DFT results

Within r²SCAN, B82-AlZr2 in P63/mmc, No. 194 is found to have an electronic DOS at the Fermi energy of 0.84 per eV per atom.
RuMg2Sc in P4mm, No. 99 was studied in r²SCAN, where its interband part of Im ε(ω) at a photon energy of 3 eV equals 13 and its interband part of Im ε(ω) at a photon energy of 5 eV equals 7.8.
Within r²SCAN, WPtCuO6 in Pc, No. 7 is found to have a shear elastic modulus of 71.0 GPa, a Young's modulus of elasticity of 191 GPa, a Poisson's ratio σ of 0.35, a density of 9.13 g/cm^3, a B of 205 GPa and an elastic anisotropy (universal index) of 1.6.
Within r2SCAN shifted to the HSE06 gap, Cu2HgSiSe3S in Cm is found to have a calculated energy difference ΔE (absorption onset minus band gap) of 0.03 eV, a direct-transition absorption onset at α = 10 × 10⁴ cm⁻¹ of 2.09 eV, a 589 nm absorption coefficient due to k-conserving transitions of 10 per μm and an ideal solar cell efficiency η (thickness L = 0.5 μm, direct absorption) of 31.2 %.
Within r²SCAN, PbZnKRb in Amm2, No. 38 is found to have a volume of 38.6 Å³/atom.
Within HSE06, Cd2TlRb2F7 in I4/mmm, No. 139 is found to have a calculated smallest direct gap of 6.07 eV, a calculated energy gap including spin-orbit interaction of 5.63 eV and a calculated smallest direct gap including spin–orbit coupling (SOC) of 5.83 eV.
Al5Rh2Zr in I4/mmm, No. 139 was studied in r²SCAN, where its mean atoms-in-molecules (AIM) charge on Zr equals 0.92 e, its mean atoms-in-molecules (AIM) charge on Rh equals -2.68 e and its mean atoms-in-molecules (AIM) charge on Al equals 0.89 e.
Within r2SCAN+rVV10, C18H16FNO2S2 in P-1, No. 2 is found to have an E above hull of 216 meV atom⁻¹, a cohesive energy E_c of 4.99 eV/atom and a density of 1.52 g/cm^3.
Within r²SCAN, Ag3RhHf2 in P4mm, No. 99 is found to have a highest spin moment in any atom-centred sphere of 0.19 μB.
RaMn2O9P2 in C2, No. 5 was studied in r2SCAN+U shifted to the HSE06 gap, where its direct-transition absorption onset at α = 1 × 10⁴ cm⁻¹ equals 3.43 eV, its calculated energy difference ΔE (absorption onset minus band gap) equals 0.06 eV, its direct-transition absorption onset at α = 10 × 10⁴ cm⁻¹ equals 3.98 eV, its 589 nm absorption coefficient due to k-conserving transitions equals 0.00 per μm and its ideal solar cell efficiency η (thickness L = 0.5 μm, direct absorption) equals 1.4 %.
monazite-type LaAsO4 was studied in r²SCAN, where its shear elastic modulus equals 47.1 GPa, its Young's modulus of elasticity equals 123 GPa, its Poisson's ratio σ equals 0.31, its density equals 5.53 g/cm^3, its B equals 106 GPa and its elastic anisotropy (universal index) equals 0.51.
NbHf5 in P-62m, No. 189 was studied in r²SCAN, where its total DOS at the Fermi energy calculated with SOC equals 1.13 per eV per atom and its atomization energy per atom with SOC equals 5.99 eV/atom.
AlLaBaS4 in P21/m, No. 11 was studied in r2SCAN+rVV10 (remark: elastically unstable), where its stiffness coefficient c46 equals -6.0 GPa.
Within r²SCAN, PaNiKS3 in Cmcm, No. 63 is found to have an absolute value of the nuclear quadrupole coupling constant of nickel of 7.77 MHz and a frequency of the uppermost Ni NQR line of 3.90 MHz.
Sc5Mg2Ag2Zn in P4/mbm was studied in r²SCAN, where its electronic DOS at the Fermi energy equals 0.81 per eV per atom.
Within r²SCAN, the 193Ir Mössbauer spectrum of Co3Ir in Pmmm is found to have an isomer shift at Ir nuclei with respect to a metallic Ir absorber of 0.66 mm/s.